Calculated properties

MoOCl₄* dissociation to MoCl₄* + O* on C₂H₅/Mo(110) with 3.6 C₂H₅ species/nm², 1.12 nm² of surface per periodic cell by harmonic transition-state theory on RPBE//rev-vdW-DF2 (remark: the barrier may be too high, as the path starts above the reactants' lowest state; the layer rearranges into a higher form than its reference, and a lower one may exist; may be too fast, as any rise to the separated fragments isn't counted) → log10 of the reaction probability per collision from the gas (300 °C, if the layer doesn't block it) 0.0